Simulation summary

At the r²SCAN level, Co2GeB [P-6m2] shows a maximum local magnetic moment of 1.00 μ_B, a magnetization of 0.00 T, a modulus of the electron spin polarization P(E<sub>F</sub>) of 0.00 % and a lowest energy among non-FM spin configurations, referenced to FM of -78.8 meV per magnetic atom. At the r²SCAN level, lutetium yttrium cobalt carbide (LuYCo<sub>2</sub>C<sub>2</sub>) [No. 115] shows a maximum local magnetic moment of 1.28 μ_B, a magnetization of 0.00 T, a modulus of the electron spin polarization P(E<sub>F</sub>) of 0.00 % and a lowest energy among non-FM spin configurations, referenced to FM of -52 meV per magnetic atom. At the r2SCAN+rVV10 level, lanthanum iron telluride (La<sub>2</sub>FeTe<sub>4</sub>) [No. 5] shows a maximum local magnetic moment of 3.36 μ_B, a magnetization of 0.00 T and a lowest energy among non-FM spin configurations, referenced to FM of -21 meV per magnetic atom. According to r2SCAN+U, CdInSnMoO<sub>6</sub> [No. 146] has a maximum local magnetic moment of 1.76 μ_B, a magnetization of 0.00 T and a lowest energy among non-FM spin configurations, referenced to FM of -2 meV per magnetic atom. According to r²SCAN, Cr2MnGe [I4/mmm] has a maximum local magnetic moment of 3.35 μ_B, a magnetization of 0.58 T and a modulus of the electron spin polarization P(E<sub>F</sub>) of 23 %. At the r²SCAN level, GdCo2Ga2 [I4/mmm] shows a maximum local magnetic moment of 7.15 μ_B, a magnetization of 0.00 T, a modulus of the electron spin polarization P(E<sub>F</sub>) of 0.00 % and a lowest energy among non-FM spin configurations, referenced to FM of -6 meV per magnetic atom. According to r2SCAN+U, K<sub>2</sub>Na<sub>2</sub>Li<sub>2</sub>Co<sub>2</sub>O<sub>5</sub> [No. 136] has a maximum local magnetic moment of 2.32 μ_B, a magnetization of 0.00 T and a lowest energy among non-FM spin configurations, referenced to FM of -44.5 meV per magnetic atom. At the r2SCAN+rVV10 level, iron vanadium sulfide (Fe<sub>2</sub>VS<sub>4</sub>) [No. 5] shows a maximum local magnetic moment of 3.34 μ_B and a magnetization of 0.00 T. At the r²SCAN level, titanium cobalt copper carbide (Ti<sub>5</sub>Co<sub>2</sub>CuC<sub>5</sub>) [No. 123] shows a maximum local magnetic moment of 1.75 μ_B, a magnetization of 0.00 T, a modulus of the electron spin polarization P(E<sub>F</sub>) of 0.00 % and a lowest energy among non-FM spin configurations, referenced to FM of -12.4 meV per magnetic atom. According to r²SCAN, neodymium europium vanadium selenide (Nd<sub>2</sub>EuVSe<sub>6</sub>) [No. 164] (remark: 4f moments left out; the magnetic order is undecided) has a maximum local magnetic moment of 6.85 μ_B, a magnetization of 0.40 T, a modulus of the electron spin polarization P(E<sub>F</sub>) of 79 % and a lowest energy among non-FM spin configurations, referenced to FM of 0.0 meV per magnetic atom. According to r2SCAN+rVV10, ruthenium vanadium oxide (RuVO<sub>5</sub>) [No. 13] has a maximum local magnetic moment of 0.99 μ_B, a magnetization of 0.00 T and a lowest energy among non-FM spin configurations, referenced to FM of -140.5 meV per magnetic atom. At the HSE06 level, NiFe<sub>2</sub>SiO<sub>6</sub> [No. 2] shows a maximum local magnetic moment of 3.94 μ_B, a magnetization of 0.22 T and a lowest energy among non-FM spin configurations, referenced to FM of -125 meV per magnetic atom. According to r²SCAN, V3Fe4Ga [Im-3m] has a maximum local magnetic moment of 2.52 μ_B, a magnetization of 0.62 T and a modulus of the electron spin polarization P(E<sub>F</sub>) of 12 %. According to r2SCAN+U, cesium iron ruthenium oxide (Cs<sub>3</sub>Fe<sub>3</sub>Ru<sub>4</sub>O<sub>16</sub>) [No. 215] has a maximum local magnetic moment of 3.58 μ_B, a magnetization of 0.07 T and a lowest energy among non-FM spin configurations, referenced to FM of -294 meV per magnetic atom. At the r²SCAN level, SrRu3O9 [P-3m1] shows a maximum local magnetic moment of 1.07 μ_B, a magnetization of 0.00 T, a modulus of the electron spin polarization P(E<sub>F</sub>) of 0.00 % and a lowest energy among non-FM spin configurations, referenced to FM of -151 meV per magnetic atom. At the r²SCAN level, strontium iron phosphide (SrFe<sub>5</sub>P<sub>3</sub>) [No. 63] shows a maximum local magnetic moment of 2.64 μ_B, a magnetization of 0.00 T, a modulus of the electron spin polarization P(E<sub>F</sub>) of 0.00 % and a lowest energy among non-FM spin configurations, referenced to FM of -10 meV per magnetic atom. According to r2SCAN+U+rVV10, manganese iron indium oxide (MnFe<sub>3</sub>In<sub>4</sub>O<sub>12</sub>) [No. 59] has a maximum local magnetic moment of 3.85 μ_B, a magnetization of 0.00 T and a lowest energy among non-FM spin configurations, referenced to FM of -186 meV per magnetic atom. According to r2SCAN+rVV10, manganese monotelluride [No. 164] has a maximum local magnetic moment of 4.26 μ_B, a magnetization of 0.00 T and a lowest energy among non-FM spin configurations, referenced to FM of -243.6 meV per magnetic atom. Measurements on MnTe (NiAs type, P63/mmc) find an ordered moment of 5 μB (for Mn). According to r2SCAN+U, lanthanum titanium oxide (LaTi<sub>7</sub>O<sub>12</sub>) [No. 1] has a maximum local magnetic moment of 0.80 μ_B, a magnetization of 0.37 T and a lowest energy among non-FM spin configurations, referenced to FM of 7.1 meV per magnetic atom. At the r²SCAN level, NbFe2Au7 [P4/nmm] (remark: the magnetic order is undecided) shows a maximum local magnetic moment of 3.10 μ_B, a magnetization of 0.39 T, a modulus of the electron spin polarization P(E<sub>F</sub>) of 19 % and a lowest energy among non-FM spin configurations, referenced to FM of 0.0 meV per magnetic atom. According to r2SCAN+U, MnV<sub>2</sub>O<sub>4</sub>F<sub>2</sub> [No. 136] has a maximum local magnetic moment of 3.98 μ_B, a magnetization of 0.85 T and a lowest energy among non-FM spin configurations, referenced to FM of 27 meV per magnetic atom. At the r²SCAN level, Ni<sub>9</sub>Sn intermetallic [No. 123] (remark: the magnetic order is undecided) shows a maximum local magnetic moment of 0.87 μ_B, a magnetization of 0.50 T, a modulus of the electron spin polarization P(E<sub>F</sub>) of 62 % and a lowest energy among non-FM spin configurations, referenced to FM of 0.0 meV per magnetic atom. According to r2SCAN+rVV10, Fe3Co2Rh [P4/mmm] has a maximum local magnetic moment of 3.24 μ_B, a magnetization of 2.27 T, a modulus of the electron spin polarization P(E<sub>F</sub>) of 51 % and a lowest energy among non-FM spin configurations, referenced to FM of 42 meV per magnetic atom. At the r²SCAN level, Fe3Ni2Cu3 [P4mm] shows a maximum local magnetic moment of 3.10 μ_B, a magnetization of 1.30 T, a modulus of the electron spin polarization P(E<sub>F</sub>) of 63 % and a lowest energy among non-FM spin configurations, referenced to FM of 5 meV per magnetic atom.